compound; system; functional; result
clean Ge(001)-2×1; "reaction AsCl3(g) → AsCl2* + Cl* (dissociative adsorption; the two halves go to the two atoms of one dimer) at whichever two nearby dimer atoms give the lowest path (bare Ge and bare Ge), 2.56 nm² cell"; r2SCAN+rVV10; "difference in zero-point energy between the transition state and the adsorbed state 0.00 eV; ΔZPE of the transition state relative to the separated reactants 0.01 eV; zero-point energy correction to the adsorption energy before reaction 0.02 eV; zero-point correction to ΔE_rxn, from the separated reactants to the product 0.03 eV"
bare Al(111) facet; "reaction SiH3* → SiH2* + H* (further dissociation; following SiH4 → SiH3* + H*; the grafted Si is bonded to one Al of the surface), surface cell area 1.10 nm²"; r2SCAN+rVV10; ZPE correction to the barrier -0.06 eV